DFT results

Within HSE06 on r2SCAN+rVV10 geometries, polar orthorhombic ZrO₂ (space group 29) with cation-site Ba at 3.12% and compensating O vacancies on 1.56% of the O sublattice (lattice-matched to the polar phase's (001) plane under +2% biaxial strain, own minimum-energy orientation, cation disorder from a single Zr₃₁BaO₆₃ SQS) (remark: not checked against measurements) is found to have a shift of the highest occupied level from its position in the polar Pca2_1 film, using anion alignment of -0.05 eV and a conduction band minimum relative to that of the polar Pca21 film (aligned at the anions) of 0.10 eV.
Within HSE06 on r2SCAN+rVV10 geometries, polar orthorhombic (Pca21) ZrO2 with Ti on 6.25% of the cation sites (clamped to the polar phase's (001) plane at -1% biaxial strain, in its own lowest orientation, one quasi-random Zr30Ti2O64 cell) (remark: not checked against measurements) is found to have a shift of the highest occupied level from its position in the polar Pca2_1 film, using anion alignment of 0.00 eV and a conduction band minimum relative to that of the polar Pca21 film (aligned at the anions) of 0.00 eV.